First-principles data

compound  space group  theory  electronic permittivity  ionic permittivity  refractive index  birefringence  reflectance below the gap  electronic polarisability [Å³ per formula unit]
SiSb  C2/m  r2SCAN and r2SCAN+rVV10  12.5  0.28  3.54  0.323  0.313  10.6